Compound & System & Theory & Remark & Shortest Ru-Al bond distance [Å] & Maximum bond distance r$_{max}$(Ru–Al) [Å] & min. Ru-Ru bond distance [Å] & Upper end of the Ru–Ru bond-length range [Å] & Ru(surface)-C(adsorbate) bond distance [Å] & Ru(surface)-Si(adsorbate) bond distance [Å] \\
\hline
bare RuAl(110) surface & surface Ru atom (bonded to 6 Al and 4 Ru, and to C and Si of the adsorbate; 0.3 Å above the adsorbate-free surface's top heavy atom) beside reacted SiMe3(NHSiMe3) (split into C5H16NSi2 (on Ru) and CH3 (on Ru)), surface coverage 1.00 nm⁻² & r²SCAN+rVV10 & other products may be lower & 2.59 & 2.82 & 2.84 & 3.21 & 2.21 & 2.44 \\